hydrogen in tungsten with a vacancy concentration of 1000 ppm at 500 °C
functional: our DFT code (LDA)
migration barrier height: 0.152 eV
E_bind (trap): 1.24 eV
base-10 logarithm of the apparent Sieverts coefficient in mol/(m³ Pa^½): 0.754
log10(permeability, mol/(s·m·Pa^0.5)): -12.85

H in a dilute W–Zr alloy (20 ppm Zr) at 265 °C
functional: VASP (PBEsol)
migration barrier height: 0.151 eV
E_bind (trap): 0.242 eV
apparent diffusivity (log10 of the value in m²/s): -8.474

deuterium dissolved in Pd with 1000 ppm of vacant lattice sites under −1 GPa at 180 °C
functional: our DFT code (LDA)
remark: positive pressure is hydrostatic tension
migration barrier height: 0.306 eV
E_bind (trap): 0.207 eV
apparent diffusivity (log10 of the value in m²/s): -10.48

dissolved hydrogen in rhodium containing 1000 parts per million titanium and held at 136 °C and +1.5 GPa
functional: DFT-PBE
remark: positive pressure is hydrostatic tension
migration barrier height: 0.468 eV
E_bind (trap): 0.0320 eV

H in a dilute Cu–Ti alloy (10000 ppm Ti) at 150 °C
functional: DFT-PBE
migration barrier height: 0.355 eV
E_bind (trap): 0.177 eV

H in a dilute Mo–Sc alloy (150 ppm Sc) at 95 °C
functional: VASP (PBEsol)
migration barrier height: 0.112 eV
E_bind (trap): 0.278 eV
apparent diffusivity (log10 of the value in m²/s): -9.451